DFT results

Compound, Symmetry, Theory, Enthalpy of formation [eV/atom]
rhombohedral Au4PdY, R3m, optB86b-vdW, -0.54
tetragonal Ti2C (dititanium carbide), P4_2/mnm, PBEsol, -0.70